First-principles data

Y12Co6Ag (space group Im-3); r²SCAN; shear modulus 23.7 GPa; E 61.1 GPa; transverse contraction ratio 0.29; crystallographic density Dx 5.56 g/cm³; bulk modulus 48.6 GPa; universal anisotropy factor AU 0.18